Simulation summary

## TiBr4* + H* → TiBr3* + HBr* on Si-terminated C54-TiSi2(111)
RPBE//rev-vdW-DF2 results
activation barrier from the separately adsorbed reactants: 1.03 eV

## amorphous SiO2 with 4.1 OH/nm², reaction O-[C3H9Si]* + Ru(EtCp)2 → O-Ru(EtCp)* + [C3H9Si]EtCp (Ru(EtCp)2 = bis(ethylcyclopentadienyl)ruthenium) at a full inhibitor layer of hexamethyldisilazane (bound by SiMe3(NHSiMe3) + H* → SiC3H9* + SiC3H11N; 2.8 per nm²), 1.45 nm² slab cell, gas phase at 10 Pa
transition-state theory on ωB97M-V//r2SCAN+rVV10 results
remark: not checked against measurements; from a constrained structure, not a true saddle; one patch of a glass that a learned potential made; the slab has a lower form; with estimated vibrations
Arrhenius activation energy of the reaction from the adsorbed state (250 °C): 4.36 eV
log10 of the rate constant of the reaction from the adsorbed state in s⁻¹ (250 °C): -31.0
log10 of the reaction probability per collision (250 °C): -43.1

## unsupported (0001) nanosheet of 2 cation layers taken from the wurtzite polymorph of GaN (P6_3mc), (2×2) surface cell, OH⁻ on the positive face and H⁺ on the negative face, 3 of each added per 35 Å²
one-shot HSE06 on r2SCAN+rVV10 orbitals and geometries results
remark: not checked against measurements; sensitive to the arrangement of H; the k-mesh can miss a band edge
electron affinity (from the bulk band edge, polarization's positive face): 4.20 eV
electron affinity (from the bulk band edge, polarization's negative face): 1.87 eV

## a Si dangling bond (backed by three Si) near the interface of Si2N2O on Si(001), 1.0 Å into the Si from interface 2
HSE06 results
remark: one site in one model; this method missed its lab check
isotropic Si-29 hyperfine coupling of the atom with the most spin (charge state 0): -271.8 MHz

## the reaction Mo(PF2)(PF3)* → Mo(PF2)* + PF3* on Mo(110)
r2SCAN+rVV10//rev-vdW-DF2 results
remark: this method puts whole depositions too far uphill
reaction energy (each species adsorbed separately): 0.51 eV

## bare Cu(111) slab, bis(ethylcyclopentadienyl)ruthenium adsorbed on a full inhibitor layer of hexafluoroacetylacetone (enol) (bound by Hhfac → C5HO2F6* + ½ H2; 2.7 per nm²), less one molecule per cell,, 1.48 nm² surface unit cell
r2SCAN+rVV10 results
remark: not checked against measurements; the inhibitors move aside, over an unknown barrier
molecular adsorption energy (negative if bound): -1.43 eV

## diamond cubic Si (space group Fd-3m), In on Si's site next to interstitial Fe, charge +1, spin 2, about Cs symmetry, nucleus: Si with 4 Si at 2.34 to 2.35 Å, 4.83 Å from the atom with the most spin
r2SCAN on HSE06 geometries results
remark: the isotropic part lacks core polarization
isotropic ²⁹Si hyperfine coupling a: -0.58 MHz
axial ²⁹Si hyperfine coupling b (A∥ = a + 2b): -1.12 MHz

## an antiparallel bilayer of InSe in AbbA AccA stacking, sites lettered from the bottom, anions in capitals
LDA results
remark: not checked against measurements
energy relative to AbbA BaaB stacking: 75.32 meV per unit cell
interlayer spacing between the facing atomic planes: 3.701 Å